Computed values

1. a-Al2O3 on a-In3GaZn2O8, O vacancy with added N (charge -1; 6.8 Å into the amorphous In3GaZn2O8 from the interface; nearest its centre are N at 0.0 Å, In at 2.1 Å and In at 2.1 Å) in a stack: PBEsol on HSE06 geometries (remark: atoms' shifts narrowly missed their lab check; one small model of the interface; includes a wider rearrangement of the stack) defect-induced chemical shift of the oxygen 1s binding energy (initial state, one atom, lower-valued of 2 environments at 3.1 Å from the defect centre) -0.13 eV, initial-state ΔBE(O 1s) due to the defect (single atom, higher ΔBE of 2 site types 3.1 Å from defect center) -0.07 eV, defect-induced initial-state ΔEB(O 1s) for one atom at a distance of 3.2 Å from the defect center -0.25 eV, defect-induced chemical shift of the oxygen 1s binding energy (initial state, one atom, lower-valued of 2 environments at 3.3 Å from the defect centre) -0.15 eV, initial-state contribution to the defect-induced O 1s binding-energy shift ΔEB, averaged over 2 atoms 3.3 Å from the defect center (algebraically higher of 2 distinct shifts at that distance) 0.04 eV, defect-induced initial-state ΔEB(Zn 2p) for one atom at a distance of 3.3 Å from the defect center -0.08 eV
2. SiO2 on Si(001), Si dangling bond (backed by three O) with added Br (charge 0; 2.9 Å into the amorphous SiO2 from the interface; nearest its centre are Br at 1.1 Å, Si at 1.1 Å and O at 2.2 Å) in a stack: PBEsol on HSE06 geometries (remark: atoms' shifts narrowly missed their lab check; one small model of the interface) defect-induced initial-state ΔEB(O 1s) for one atom at a distance of 3.7 Å from the defect center 0.04 eV, initial-state contribution to the defect-induced Si 2p binding-energy shift ΔEB, averaged over 2 atoms at a distance of 3.8 Å from the defect center 0.10 eV, defect-induced initial-state ΔEB(O 1s) for one atom at a distance of 3.9 Å from the defect center -0.11 eV, defect-induced initial-state ΔEB(O 1s) for one atom at a distance of 4.4 Å from the defect center 0.08 eV, defect-induced chemical shift of the oxygen 1s binding energy (initial state, one atom, lower-valued of 2 environments at 4.5 Å from the defect centre) 0.02 eV, initial-state ΔBE(O 1s) due to the defect (single atom, higher ΔBE of 2 site types 4.5 Å from defect center) 0.08 eV
3. amorphous SiO2 on amorphous InGaZnO4, interstitial O (charge +2; 6.2 Å into the amorphous InGaZnO4 from the interface; nearest its centre are O at 0.0 Å, O at 1.4 Å and Zn at 2.0 Å) in a stack: PBEsol on HSE06 geometries (remark: atoms' shifts narrowly missed their lab check; one small model of the interface; includes a wider rearrangement of the stack; an unsure alignment; atoms move off their sites) initial-state ΔBE(O 1s) due to the defect (single atom, 3rd highest ΔBE of 3 site types 3.0 Å from defect center) 0.06 eV, defect-induced O 1s core-level binding energy shift (initial-state approximation, single atom at 3.0 Å from the defect centre, 2nd highest in value of 3 groups there) 0.17 eV, initial-state O 1s BE shift due to the defect for the atom with the highest of 3 distinct values 3.0 Å from its center 0.31 eV, defect-induced initial-state ΔEB(O 1s) for one atom at a distance of 3.1 Å from the defect center 0.16 eV, initial-state ΔBE(O 1s) due to the defect (single atom, 3rd highest ΔBE of 3 site types 3.2 Å from defect center) -0.15 eV, defect-induced O 1s core-level binding energy shift (initial-state approximation, single atom at 3.2 Å from the defect centre, 2nd highest in value of 3 groups there) 0.33 eV
4. Si4O5N2/Si(001), O vacancy with added H (charge +1; 0.1 Å into the Si from the interface; nearest its centre are Si at 0.9 Å, H at 1.0 Å and Si at 2.1 Å) in a stack: PBEsol on HSE06 geometries (remark: atoms' shifts narrowly missed their lab check; one small model of the interface) initial-state ΔBE(O 1s) due to the defect (single atom, higher ΔBE of 2 site types 3.0 Å from defect center) 0.36 eV, defect-induced initial-state ΔEB(Si 2p) for one atom at a distance of 3.3 Å from the defect center 0.37 eV, defect-induced initial-state ΔEB(O 1s) for one atom at a distance of 3.4 Å from the defect center 0.65 eV, defect-induced initial-state ΔEB(N 1s) for one atom at a distance of 3.4 Å from the defect center 0.31 eV, defect-induced initial-state ΔEB(Si 2p) for one atom at a distance of 3.6 Å from the defect center 0.84 eV, defect-induced initial-state ΔEB(N 1s) for one atom at a distance of 3.7 Å from the defect center 0.44 eV
5. a-HfO2 on a-InGa3Zn2O8, O vacancy with added N (charge +3; spin moment 2 μB; 0.1 Å into the amorphous HfO2 from the interface; nearest its centre are N at 0.0 Å, O at 1.2 Å and In at 2.3 Å) in a stack: PBEsol on HSE06 geometries (remark: atoms' shifts narrowly missed their lab check; one small model of the interface; includes a wider rearrangement of the stack; atoms move off their sites) initial-state ΔBE(O 1s) due to the defect (single atom, higher ΔBE of 2 site types 2.9 Å from defect center) 0.36 eV, defect-induced initial-state ΔEB(O 1s) for one atom at a distance of 3.0 Å from the defect center 0.36 eV, defect-induced initial-state ΔEB(Hf 4f) for one atom at a distance of 3.1 Å from the defect center 0.56 eV, defect-induced initial-state ΔEB(O 1s) for one atom at a distance of 3.1 Å from the defect center -0.17 eV, defect-induced chemical shift of the oxygen 1s binding energy (initial state, one atom, lower-valued of 2 environments at 3.2 Å from the defect centre) 0.47 eV, initial-state ΔBE(O 1s) due to the defect (single atom, higher ΔBE of 2 site types 3.2 Å from defect center) 0.53 eV